First-principles data

Compound & Symmetry & System & Theory & Mean atomic volume [Å^3/atom] \\
\hline
AlGaP2 & No. 115 & +1.5% strain applied along the [100] axis & SevenNet-0 (machine-learned potential) & 21 \\